Computed values

Cr3V (Fm-3m) / LAK / formation energy per atom 0.38 eV per atom
Zn5MgS2Te4 (Cm) / PET-OMat-S+D3(BJ) (machine-learned potential) / formation energy per atom -0.61 eV per atom
ordered Zr0.5Ti0.5Au4 (P4/m) / LDA (remark: doubtful: it includes the strain energy of another functional's geometry) / formation energy per atom -0.39 eV per atom
ordered Sn0.125Si0.375Ge0.5 (R3m) / GGA-PBEsol / formation energy per atom 0.06 eV per atom
KAg2CuO2 (I4/mmm) / SOGGA / formation energy per atom -0.33 eV per atom
Cs2RbBr3F6 (C2/m) / PET-MAD-S 1.6 (machine-learned potential) / formation energy per atom -1.96 eV per atom
Al5InP4Sb2 (P3m1) / GGA-PBEsol / formation energy per atom -0.30 eV per atom
SrI2 (P-62m) / LDA / formation energy per atom -2.08 eV per atom; vs experimental value: SrI2 (Pbca): formation enthalpy = -558.1 kJ/mol (298 K)